With GGA-PBEsol, we obtain for 3R-CuAlO₂ an average electron effective mass of 0.67 m0. Calculations on Rb₂TlLuCl₆ (rubidium thallium lutetium chloride) (#123) with GGA-PBEsol yield an average electron effective mass of 0.84 m0. Calculations on ordered Rb₀.₅Li₀.₅HBrCl (#1) with GGA-PBEsol (remark: doubtful: it relaxed to a cell whose proportions differ from the given one's by over 8%) yield an average electron effective mass of 0.41 m0. Calculations on C₁₄H₈S₆ (#14) (at 1 GPa) with PBEsol+D3(BJ) yield an average electron effective mass of 2.12 m0. Calculations on MgBe₃Se₄ (magnesium beryllium selenide) (#215) (ε_biax = +3% in the (001) plane, all other strains zero) with r2SCAN meta-GGA yield an average electron effective mass of 0.43 m0. With r2SCAN meta-GGA, we obtain for C₂₈F₁₄S₂ (#2) (remark: doubtful) an average electron effective mass of 6.93 m0. Calculations on Ba₂MgB₂O₆ (#166) with TPSS yield an average electron effective mass of 0.49 m0. With GGA-PBEsol, we obtain for ZnInGeN₃ (#9) an average electron effective mass of 0.11 m0. With r2SCAN meta-GGA, we obtain for Mg2CuScS4 (I-42m) an average electron effective mass of 1.00 m0. Calculations on LaTaO4 (Pbca) with r2SCAN meta-GGA yield an average electron effective mass of 0.59 m0. Calculations on PbNi2F6 (P-31m) with MS-PBEl (remark: doubtful) yield an average electron effective mass of 2.31 m0. Calculations on CaK₂Se₂ (calcium potassium selenide) (#164) (ε_biax = +1.6% in the (101̄0) plane, all other strains zero) with MS0 yield an average electron effective mass of 0.30 m0.